Calculated properties

formula; symmetry; functional; result
AgAuI2Cl2; C2/c, no. 15; r2SCAN+D4; "density 5.76 g/cc; ΔE vs. competing phases 3 meV per atom"
Sr2PbSe2S; Imm2; r2SCAN+rVV10; formation energy per atom -1.83 eV per atom
NaCuO; I4/mmm, no. 139; r2SCAN+rVV10; formation energy per atom -1.10 eV per atom
MgCdSi2As4; I-4, no. 82; r2SCAN+rVV10; "density 4.37 g/cc; ΔE vs. competing phases -1 meV per atom; crystal binding energy relative to isolated atoms 3.43 eV per atom"
211 MAX phase Nb2AlC; -; DFT (r2SCAN); formation energy per atom -0.60 eV per atom
CeTiO4; P21/c, no. 14; DFT (r2SCAN); calculated VBM–CBM gap 1.96 eV
Ba2CuZn; R3m, no. 160; isotropic Eliashberg theory in PBEsol; superconducting transition temperature from isotropic Eliashberg theory 0.2 K
ilmenite-type TiSnO3; R-3, no. 148; DFT-LDA; magnetic moment 0.00 Bohr magnetons per atom
Ac2MgO4; I4/mmm, no. 139; DFT (r2SCAN); effective mass of electrons 0.50 m0
CePtN; P4/nmm; DFT (r2SCAN); magnetic moment 0.00 Bohr magnetons per atom
CaTiOF4; P21/c, no. 14; hybrid DFT (HSE06); calculated minimum direct energy gap 5.73 eV
YMgSnH; P-6m2, no. 187; DFT (r2SCAN); effective mass of electrons 0.30 m0